Calculated properties

monoclinic HfO₂ (P2₁/c, #14), barium–titanium defect pair (BaHf–TiHf), net charge -2 e
functional: r²SCAN
net Bader charge of one oxygen atom located 1.1 Å from the centre of the defect: -1.17 e
net Bader charge of one oxygen atom located 2.0 Å from the centre of the defect: -1.29 e
net Bader charge of one oxygen atom located 2.3 Å from the centre of the defect: -1.26 e
net Bader charge of one oxygen atom located 2.7 Å from the centre of the defect: -1.33 e
net Bader charge of one hafnium atom located 3.0 Å from the centre of the defect: 2.63 e
net Bader charge of one oxygen atom located 3.0 Å from the centre of the defect: -1.35 e

bare (1̄11) surface of monoclinic ZrO₂, O atom (bonded to C, and to Zr of the surface; O-C 1.29 Å, O-surface Zr 2.16 Å) of intact adsorbed CoCp(CO)2, coverage = 0.75/nm2
functional: r2SCAN on r2SCAN+rVV10 geometries
remark: less sure, as electrons probably drifted into a level that the hole pulls down
Bader atomic charge q(O) in the core-hole final state, hole charge counted: -0.74 e
core-hole-induced increase in the adsorbate's Bader electron count (overestimates CT): 0.30

β-Ga2O3 (C2/m), Ge on Ga's site next to Mg on Ga's site, charge 0, on the Ga site with 4 O at 1.84 to 1.87 Å and the Ga site with 6 O at 1.94 to 2.07 Å
functional: r²SCAN
average Bader charge of 2 O atoms 3.0 Å from the defect center (lower-valued of 2 types at that distance): -1.35 e
partial charge q from Bader analysis of one O atom 3.0 Å away from the defect center, the higher in signed value of 2 types there: -1.29 e
net Bader charge of one oxygen atom located 3.1 Å from the centre of the defect: -1.31 e
net Bader charge of one oxygen atom located 3.7 Å from the centre of the defect: -1.34 e
net Bader charge of one gallium atom located 4.0 Å from the centre of the defect: 2.00 e
net Bader charge of one gallium atom located 4.1 Å from the centre of the defect: 1.91 e

alpha-quartz SiO₂, hafnium–sulfur defect pair (HfSi–SO), net charge 0 e
functional: r²SCAN
net Bader charge of one oxygen atom located 4.2 Å from the centre of the defect: -1.62 e
net Bader charge of one silicon atom located 5.0 Å from the centre of the defect: 3.23 e

hexagonal La₂O₃ (P3̄m1, #164), fluorine–silicon defect pair (FO–SiLa), net charge 0, at the O lattice position having 4 La atoms 2.37 to 2.45 Å away
functional: r²SCAN
mean Bader charge on 2 O atoms at 2.3 Å from the defect centre: -1.55 e
mean Bader charge on 2 O atoms at 3.0 Å from the defect centre: -1.40 e
net Bader charge of one oxygen atom located 3.3 Å from the centre of the defect: -1.35 e
mean Bader charge on 2 La atoms at 3.4 Å from the defect centre: 2.12 e
net Bader charge of one oxygen atom located 3.5 Å from the centre of the defect: -1.55 e
net Bader charge of one lanthanum atom located 3.5 Å from the centre of the defect: 2.10 e

ordered Hf₀.₅Zr₀.₅O₂ (Pc, #7), strontium–hydrogen defect pair (Sr_Hf–Hᵢ), polar orthorhombic phase, Hf and Zr in alternate (001) planes, charge -3, atom: O with 2 Zr at 2.04 to 2.23 Å, 1 Hf at 2.12 Å, 1 Sr at 2.36 Å and 2 O at 2.38 to 2.39 Å, 2.3 Å from the defect
functional: r²SCAN
ground-state Bader charge of O: -1.32 e
shift in the QTAIM atomic charge of O from its value in the defect-free crystal: 0.00 e

sapphire (Al₂O₃), lanthanum–vacancy defect pair (LaAl–VO), net charge +2 e
functional: r²SCAN
net Bader charge of one oxygen atom located 1.7 Å from the centre of the defect: -1.60 e
net Bader charge of one oxygen atom located 1.9 Å from the centre of the defect: -1.67 e
net Bader charge of one aluminum atom located 2.0 Å from the centre of the defect: 2.49 e
net Bader charge of one oxygen atom located 2.2 Å from the centre of the defect: -1.63 e
net Bader charge of one oxygen atom located 2.5 Å from the centre of the defect: -1.64 e
net Bader charge of one oxygen atom located 2.6 Å from the centre of the defect: -1.60 e

clean GaAs(110) slab, O atom (bonded to 3 Ga of the surface) of reacted N2O (split into N2 (with no bond to the surface) and O (on Ga)), coverage = 0.74/nm2
functional: r2SCAN on r2SCAN+rVV10 geometries
remark: other products may be lower
ground-state Bader charge of O: -1.26 e
Bader atomic charge q(O) in the core-hole final state, hole charge counted: -0.81 e
core-hole-induced increase in the adsorbate's Bader electron count (overestimates CT): 0.55

Si0.5Ge0.5(100), with OH on each dimer's Si and H on its Ge, on alternate sides of the row, surface O atom (bonded to H, and to Al of the adsorbate; accepting an H bond from O; 1.0 Å above the adsorbate-free surface's top heavy atom) beside reacted AlMe2(OiPr) (turned into C5H14AlO2 (with OH from the slab, on Si)), coverage 0.82 per nm²
functional: r2SCAN on r2SCAN+rVV10 geometries
remark: one random arrangement of the alloy; other products may be lower
ground-state Bader charge of O: -1.44 e
Bader atomic charge q(O) in the core-hole final state, hole charge counted: -0.90 e

bixbyite In₂O₃, molybdenum–nitrogen defect pair (MoIn–NO), net charge +2, at the In lattice position having 6 O atoms 2.13 to 2.23 Å away
functional: r²SCAN
net Bader charge of one oxygen atom located 2.1 Å from the centre of the defect: -1.19 e
net Bader charge of one oxygen atom located 2.3 Å from the center of the defect, for the lower-valued of 2 kinds of site there: -1.27 e
partial charge q from Bader analysis of one O atom 2.3 Å away from the defect center, the higher in signed value of 2 types there: -1.17 e
net Bader charge of one oxygen atom located 2.4 Å from the centre of the defect: -1.18 e
net Bader charge of one indium atom located 2.8 Å from the centre of the defect: 1.92 e
mean Bader charge on 2 In atoms at 3.0 Å from the defect centre: 1.92 e

rutile TiO2 (P42/mnm), Mg on Ti's site next to a vacancy of O, charge 0, atom: O with 2 Ti at 1.85 to 1.87 Å and 1 Mg at 1.94 Å, 1.9 Å from the defect
functional: r²SCAN
ground-state Bader charge of O: -1.19 e
shift in the QTAIM atomic charge of O from its value in the defect-free crystal: -0.02 e